Calculated properties

(1 1 0)-oriented Ta3Ir4Al2Sb3 surface (space group #42) / r2SCAN+rVV10 (remark: perhaps lowered by a distortion) / surface energy σ 2.4 J m-2
WMo2N3 (space group #123) / DFT (r2SCAN) / mass per unit volume 10.09 g/cc / energy relative to competing phases 72 meV per atom / energy of cohesion 6.06 eV atom⁻¹ / DOS at the Fermi level 0.34 per eV per atom